Computed values

compound, space group, theory, result
Sc2NiIr, "P4/mmm, no. 123", r2SCAN meta-GGA, ρλ along the worst axis 13.5 ×10⁻¹⁶ Ω m²
Cu3Au3Zn8, P-1, r2SCAN meta-GGA, density of states at the Fermi energy 0.26 per eV per atom